Calculated properties

Li$_6$Tl$_3$In [P2$_1$/m] was studied in r2SCAN, where its average Bader volume of Li equals 4.0 Å^3, its average Bader volume of Tl equals 41.9 Å^3 and its average Bader volume of In equals 44.5 Å^3.

V(SeO$_3$)$_2$ [P2$_1$/c] was studied in r²SCAN+U, where its m$_e$* equals 2.20 m_0.

BaRh(PO$_4$)$_2$ [C2/m] was studied in r2SCAN, where its theoretical band-gap energy equals 0.00 eV.

NaBaAsO$_4$ [P3m1] was studied in r2SCAN, where its E above hull equals 17 meV/atom, its cohesive energy per atom equals 4.73 eV per atom and its density equals 4.66 g cm⁻³.

Within r2SCAN, ScAm$_2$TaO$_7$ [Imma] is found to have an average Bader volume of Sc of 8.5 Å^3, an average Bader volume of Am of 17.4 Å^3, an average Bader volume of Ta of 9.0 Å^3 and an average Bader volume of O of 13.3 Å^3.

Within r²SCAN+U, InCrTaO$_6$ [P4$_2$nm] is found to have a Ta 5d orbital occupancy per atom of 2.3, a DOS-weighted average of E − E$_{VBM}$ over occupied Ta 5d states of -4.28 eV, an O 2p orbital occupancy per atom of 4.9 and a DOS-weighted average of E − E$_{VBM}$ over occupied O 2p states of -2.99 eV.

Li$_2$MnHf$_2$Se$_6$ [C2/m] was studied in r²SCAN shifted to the HSE06 gap, where its zero-frequency electronic refractive index equals 2.76, its electronic contribution to the dielectric constant equals 7.61, its index of refraction at 589 nm equals 3.23, its double refraction at long wavelengths equals 0.319, its birefringence value (Δn) at λ = 589 nm equals 0.742 and its energy at which direct absorption first reaches 1 per micrometre equals 2.00 eV.

Within r2SCAN, Mg8Pt2Cu [Immm] is found to have a copper electric field gradient (V$_{zz}$) of -1.81 ×10²¹ V/m², an electric field gradient asymmetry η at the copper nucleus of 0.90, an abs(C$_Q$) for Cu of 9.63 MHz and a frequency of the uppermost Cu NQR line of 5.43 MHz.

BaZnF$_4$ [Pnma] was studied in r2SCAN, where its Ba 5p orbital occupancy per atom equals 6.0, its DOS-weighted average of E − E$_{VBM}$ over occupied Ba 5p states equals -9.52 eV, its Zn 3d orbital occupancy per atom equals 10, its DOS-weighted average of E − E$_{VBM}$ over occupied Zn 3d states equals -3.09 eV, its F 2p orbital occupancy per atom equals 5.8 and its DOS-weighted average of E − E$_{VBM}$ over occupied F 2p states equals -2.42 eV.

BiCdSe2Cl [C2/m] was studied in r²SCAN+rVV10 shifted to the HSE06 gap, where its zero-frequency electronic refractive index equals 2.95, its electronic contribution to the dielectric constant equals 8.71, its index of refraction at 589 nm equals 3.38, its double refraction at long wavelengths equals 0.418, its birefringence value (Δn) at λ = 589 nm equals 0.655 and its energy at which direct absorption first reaches 1 per micrometre equals 2.51 eV.

CaPtAs$_2$ [P2/m] was studied in r2SCAN, where its bare Drude plasma energy equals 2.66 eV, its smallest principal value of unscreened ħω_p equals 1.89 eV, its lowest bulk plasmon energy equals 13.76 eV, its fraction of incident sunlight absorbed by an opaque specimen equals 59 %, its luminous transmittance T$_{lum}$ for a 10 nm thin film equals 31 % and its energy width ΔE of the hyperbolic window equals 0.00 eV.

CaPdSn3 [I4mm] was studied in r2SCAN, where its average QTAIM charge of Ca equals 1.45 e, its average QTAIM charge of Pd equals -0.98 e and its average QTAIM charge of Sn equals -0.16 e.

Tl$_2$Tb$_2$HfSe$_6$ [C2/m] was studied in HSE06 (remark: 4f levels left out), where its theoretical E$_g$^dir equals 2.50 eV, its theoretical band gap in the presence of spin-orbit coupling equals 1.61 eV and its theoretical E$_g$^dir (with SOC) equals 2.37 eV.

Within r2SCAN, NaCdIn$_2$(PO$_4$)$_3$ [C2/c] is found to have a stiffness coefficient c$_{46}$ of 2.9 GPa.

Within r2SCAN, YMg11Ag [C2/m] is found to have an enthalpy of formation of -0.07 eV per atom.

Within r²SCAN+rVV10, CsAgI$_2$ [I4/mcm] is found to have a m$_e$* of 0.34 m_0.